| Formula | Space group | Case | Method | Remark | Result |
|---|---|---|---|---|---|
| the gas-phase dissociative electron attachment e⁻ + SeMe(NiPr2) → SeMe⁻ + NiPr2 | - | - | PBE0-D3(BJ)//ωB97X-D3(BJ) | not checked against measurements | thermochemical threshold at 0 K 0.27 eV |
| initially bare surface of amorphous Al<sub>2</sub>O<sub>3</sub> with sulfur replacing 7.2 oxygen atoms per square nanometer | - | 1.11 nm² cell | r2SCAN+rVV10 | a rebuilt layer, which a real surface needn't reach; one patch of a glass that a learned potential made | vacuum-level shift ΔE<sub>vac</sub> from the unmodified surface, with the slab-interior potential as reference 1.08 eV |
| 4H-silicon carbide | P6<sub>3</sub>mc | substitutional germanium impurity at the silicon site neighboring a substitutional fluorine impurity at the carbon site (GeSi–FC), 4H polytype, charge 0, spin 1/2, on the hexagonal site of Si and the quasi-cubic site of C, about C1 symmetry, nucleus: Si with 3 C at 1.83 to 1.85 Å and 1 Si at 2.65 Å, with the most spin | DD-PBE0 on HSE06 geometries | - | Voronoi spin population of the atom 0.354 electrons |
| wurtzite AlN | P63mc | Be on Al's site next to a vacancy of Al, charge -1, spin 3/2, about Cs symmetry, nucleus: N with 3 Al at 1.85 to 1.86 Å, 3.47 Å from the atom with the most spin, mean of 2 alike | hybrid DFT (HSE06) | a state with opposed spins is lower; the ground state is unsure | site-projected net spin of p character (PAW sphere) 0.358 electrons |
| alpha-quartz SiO2 | P3221 | Al on Si's site next to Sn on Si's site, net spin 0 μB at charge -1 and 1 μB at charge -2 | hybrid DFT (HSE06) | the same atoms are lower as another defect; the pair isn't bound at some charges; the carrier changes its orbital on the way; from an extrapolated curve; such barriers missed their lab check, and real ones can be far lower | classical electron capture barrier at charge -1 from the configuration coordinate diagram 0.29 eV; ΔE<sub>b</sub> for e⁻ capture (Marcus), initial charge state -1 0.28 eV |
| MoC | P-6m2 | Ni on Mo's site | PBEsol on r2SCAN geometries | not checked against measurements | defect formation energy of dissolved Ni, chemical potentials fixed by bulk Ni and bulk Mo 3.05 eV |
| tetragonal BTO (BaTiO<sub>3</sub>) | P4mm | tetragonal perovskite structure, in tension along [101], other stresses relaxed | DFT (PBEsol) | in r2SCAN the structure is unstable, or nearly so, even before it's strained | true tensile stress σ at ε = 1% 1.04 GPa; true tensile stress σ at ε = 1.75% 2.25 GPa; true tensile stress σ at ε = 2.5% 3.30 GPa; true tensile stress σ at ε = 5% 6.00 GPa; true tensile stress σ at ε = 7.5% 7.75 GPa; true tensile stress σ at ε = 8.8% 8.41 GPa |
| Si(100)-(2×1), with one NH2 and one H on each dimer, and every NH2 on the same side of the row | - | band of the bend of NH bonded to two Si (the lower in wavenumber of 2 such; one mode per cell) at the reacting site after the step N-H* + SiMe3(NMe2) → N-SiMe3* + HNMe2, 1.2 nm² cell | rev-vdW-DF2 | not checked against measurements; the product may have lower forms | infrared intensity per cell for polarization perpendicular to the surface 9.4 km/mol |
| MgO(100) (bare) | - | band of the antisymmetric C-H stretch of CH3 bonded to Mg and Si (mixed with the antisymmetric C-H stretch of CH3 bonded to Si; 2 modes per cell) at the reacting site after the step SiMe3(NMe2) → SiMe3* + NMe2*, 1.4 nm² cell | r2SCAN+rVV10 | such values missed their lab check in r2SCAN+rVV10; the product may have lower forms | harmonic freq. (intensity-weighted avg.) 3070 cm-1; 0→1 transition wavenumber (Morse oscillator estimate) 2942 cm-1; vibrational wavenumber in the harmonic approximation with hydrogen exchanged for deuterium 2266 cm-1 |
| AlN (P63mc) with Sn on 1.39% of the Al sites (6.7×10²⁰ cm⁻³) | - | periodic array of neutral dopants, at the undoped r2SCAN lattice | DFT (r2SCAN) | not checked against measurements | mean normal strain (ε<sub>xx</sub> + ε<sub>yy</sub> + ε<sub>zz</sub>)/3 on freeing the cell 0.263 %; lattice strain parallel to c on releasing the cell constraint 0.385 %; eigenstrain perpendicular to the c axis 0.203 %; linear lattice strain per unit dopant concentration 3.95 Å3; calculated E<sub>g</sub>(strained) − E<sub>g</sub>(unstrained) for the dopant-induced lattice strain alone -0.063 eV |
| gaseous Nb(NtBu)Cl | - | name: (tert-butylimido)chloroniobium | CCSD(T)//ωB97X-D3(BJ) | not checked against measurements; a ground state's spin is unsure | adiabatic EA 1.46 eV; anion VDE 1.72 eV |
| In-Ga-Zn oxide (amorphous, 3:2:1 metal atomic ratio) | - | In atom (bonded to 6 O; 3.75 Å from the defect) at interstitial H (charge +1; as a hydroxyl; nearest metals Ga at 2.5 Å, In at 2.6 Å, In at 2.8 Å, In at 3.1 Å and In at 3.3 Å) | DFT (r2SCAN) | such values missed their lab check, which had only other elements; a learned potential made the glass | ¹¹⁵In quadrupole coupling C_Q (eQV_zz/h) -244 MHz; quadrupolar asymmetry 0.41 |
| adsorbate-free Si(001)-(2×1) strained biaxially by −1.5% in the surface plane | - | neutral Pb atom on Si's site, 2.29 nm² cell | HSE06-D3(BJ)//r2SCAN+rVV10 | r2SCAN+rVV10 missed its lab check | sixth-layer segregation energy, referenced to the ninth layer, negative if favourable -0.03 eV |
| gallium nitride (GaN) | - | substitutional lithium impurity at the gallium site neighboring a substitutional arsenic impurity at the nitrogen site (LiGa–AsN), charge -1, spin 1/2, about C3v symmetry, nucleus: Ga with 4 N at 1.89 to 1.97 Å, 3.57 Å from the atom with the most spin, mean of 6 alike | hybrid DFT (HSE06) | - | ⁶⁹Ga quadrupolar coupling constant C<sub>Q</sub> -20.2 MHz; η<sub>EFG</sub> 0.32; Voronoi spin population of the atom -0.002 electrons; local s-channel spin population (PAW-sphere projection) -0.001 electrons; site-projected net spin of p character (PAW sphere) -0.001 electrons |
| In-Ga-Zn oxide (amorphous, 1:4:1 metal atomic ratio) | - | Ga atom (bonded to 4 O; 2.70 Å from the defect) at an O vacancy holding one H (charge -1; as H on metal; the missing O was bonded to 2 Ga and 1 Zn; nearest metals Ga at 1.3 Å, Ga at 1.7 Å, Zn at 2.1 Å, Ga at 3.0 Å and Ga at 3.5 Å) | HSE06 on r2SCAN geometries | such values missed their lab check; a learned potential made the glass; metals trap two of the electrons, and in HSE06 such forms are almost never as stable as charge +1; the sign means little, as η is near 1 | NQCC C_Q for Ga-71 16.3 MHz |
| gallium phosphide (GaP) | - | substitutional nitrogen impurity at the phosphorus site neighboring a substitutional cadmium impurity at the gallium site (NP–CdGa), charge -1, C3v symmetry, local vibrational mode: the 2nd highest of 2 | DFT (r2SCAN) | - | kinetic energy distribution (KED) fraction for the N atom in the defect 0.83; vibration angle of the defect's N atom from a ⟨111⟩ direction 0 ° |
| free-standing ZrO<sub>2</sub> slab (parent phase: polar orthorhombic Pca21, orientation: (100), cation layers: 6) | - | polar axis c, with 2 NH3 taken up on each face per 26 Å² cell | r2SCAN+rVV10 | not checked against measurements; the bare film is only metastable; sensitive to the arrangement of H | Δ(E<sub>vac</sub> − E<sub>VBM</sub>) relative to the bare film (bulk VBM, mean of the two faces) -3.47 eV |
| amorphous silicon oxycarbide with 9% C and no H (modelled as Si42C10O64) | - | reaction Si-O + CH3OH → Si-OCH3 + H-O of one molecule with one Si-O bond, at one 1.67 Å bond picked for a low transition state, with the attacked Si bonded to 4 O, and the leaving O to 2 Si at an angle of 133° to the bond | r2SCAN+rVV10 | this method missed its lab check on reaction energies; the glass is a bond-switching model | overall reaction energy from the free gas molecule and guest-free glass to the product (negative if downhill) -1.73 eV |
| Hf<sub>0.75</sub>Zr<sub>0.25</sub>O<sub>2</sub> with the monoclinic P21/c structure, Mg acceptors on 3.12% of the cation sublattice, O-site vacancies (1.56%) providing charge compensation | - | stress-free, one quasi-random Hf23Zr8MgO63 cell | r2SCAN+rVV10 | not checked against measurements | mean optical dielectric constant 4.59 |
| trigonal ditungsten carbide (W<sub>2</sub>C) | P-31m | V dissolved, rich limits set by the pure elements or spontaneous vacancies, ignoring other compounds | optB86b-vdW on r2SCAN geometries | not checked against measurements | equilibrium E<sub>a</sub> for interstitial diffusion from the ground-state site, W-rich 5.96 eV; equilibrium E<sub>a</sub> for interstitial diffusion from the ground-state site, C-rich 6.04 eV |
| In-Ga-Zn oxide (amorphous, 3:1:2 metal atomic ratio) | - | O atom (of a hydroxyl; neighbours In at 2.12 Å (which has 5 O), In at 2.14 Å (5 O); H at 0.981 Å; 0.98 Å from the defect) at interstitial H (charge +1; as a hydroxyl; nearest metals In at 2.6 Å, In at 2.7 Å, In at 2.7 Å, Zn at 2.9 Å and Ga at 3.0 Å), 1 eV broadening, energy scale calibrated to ZnO's measured peak | r2SCAN with a full core hole | not checked against measurements; a learned potential made the glass; the structure isn't a minimum in HSE06 | O K-edge absorption cross section at the 1st of 2 peaks 0.83 Mb; X-ray absorption cross-section σ at the 2nd of 2 O K-edge peaks 1.41 Mb |
| free-standing HfO<sub>2</sub> slab (parent phase: polar orthorhombic Pca21, orientation: (001), cation layers: 6) | - | polar axis c, 1×2 cell, with 2 × (OH⁻ added on the positive face and H⁺ added on the negative face), doped with 1 Be for Hf and 1 O vacancy per 52 Å² cell, dopants in the middle layers | r2SCAN+rVV10 | not checked against measurements | min. V_O–Be spacing 2.55 Å |
| reaction Co(acac)2* → Co(CH3C(O)CHC(CH2)O)(acac)* + H* on Al/Co-terminated CoAl(110) | - | acac: acetylacetonate | rev-vdW-DF2 | this method missed its lab check; the program warned about an electronic state | E<sub>a</sub> from the adsorbed reactant 0.57 eV |
| bixbyite indium(III) oxide | Ia-3 | substitutional rhenium impurity at the indium site (ReIn), on the In site with 6 O neighbours at a mean 2.18 Å, net spin 2 μB at charge +2 and 3 μB at charge +1, in a metastable form at charge +2 | DFT (r2SCAN) | such energies were too low in their lab check | optical ionization energy (vertical) for electron detrapping from charge +1 1.21 eV |